Computed values

DFT (r2SCAN) run on TaCrSiC3 [P3m1], on the lattice of TaMoSiC3 finished: calculated bandgap = 0.00 eV
SOGGA run on NbRhPtZn [F222] finished: DOS near EF (about ±0.4 eV) = 0.457 states/eV per atom